Simulation summary

Formula; Symmetry; System; Functional; Result
Cs3Lu2Sc7Te12; C2/m; -; r2SCAN+rVV10; energy of formation -1.4 eV/atom
WMoO₆; P-1; -; DFT (r2SCAN); volume 13 Å³/atom
Sr₂LaV₂O₇; I4/mmm; -; DFT (r2SCAN); "density 5.82 g/cm³; energy above competing phases 7 meV/atom; cohesive energy 6.22 eV/atom; states at Fermi level 0.27 per eV per atom"
Ba₂Sc₂O₅; P4/mmm; (102)-oriented surface; DFT (r2SCAN); ionization energy 4.6 eV